Computed values

Formula	Case	Theory	Remark	Net Bader charge on the adsorbate [e]	Work function change on adsorption [eV]	Highest harmonic wavenumber of the adsorbate [cm-1]
adsorbed SiH4 on Me-amd-precovered (3.1 nm⁻²) Ru(0001)	1.59 nm² cell, Me-amd: N,N'-dimethylacetamidinate	rev-vdW-DF2	an adsorbed state may be short-lived; it may split as it lands	0.10	0.14	2051